At the ωB97M(2)//PBE0-D3(BJ) level, the gas-phase reaction IrCp(cod) + NH3 → Ir(NH2)(cod) + CpH (cod: 1,5-cyclooctadiene) (remark: not checked against measurements; a species has a lower, rearranged form) shows a reaction enthalpy at 298 K of 250.2 kJ mol⁻¹.
At the ωB97M-V//PBE0-D3(BJ) in PySCF level, the gas-phase reaction SiBr3N(CH3)2 → SiBr2N(CH3)2 + Br (remark: not checked against measurements) shows a reaction enthalpy at 298 K of 377.9 kJ mol⁻¹.
According to CCSD(T)//PBE0-D3(BJ), the gas-phase reaction Al(CH3CH(CH2)CH3)2F → Al(CH3CH(CH2)CH3)2 + F (remark: not checked against measurements) has a reaction enthalpy at 298 K of 670.8 kJ mol⁻¹.
According to ωB97M-V//PBE0-D3(BJ), the gas-phase reaction WO(OiPr)4 → W(O)H(OiPr)3 + Me2CO (remark: not checked against measurements) has a reaction enthalpy at 298 K of 147.3 kJ mol⁻¹, a ΔG (298 K, 1 bar) of 88 kJ mol⁻¹, a ΔG (500 K, 1 bar) of 46 kJ mol⁻¹ and a ΔG (700 K, 1 bar) of 5 kJ mol⁻¹.